First-principles data

| crystal | space group | theory | formation energy [eV per atom] |
|---|---|---|---|
| Sr2ScNbO6 | #12 | r²SCAN | -3.42 |